Task: estimate the ωB97X-D3(BJ) result for the gas-phase reaction RuF5 + HBr → RuBrF4 + HF.
Answer: length of the new ruthenium–bromine bond in the first reaction product 2.29 angstrom, Mayer bond order (MBO) of the newly formed Ru–Br bond in the first product 1.26, q_Ru (Hirshfeld, product 1) 0.87 e, d(H–F) of the new bond in the second product 0.93 angstrom and Mayer bond order of the new H-F bond in the second product 0.97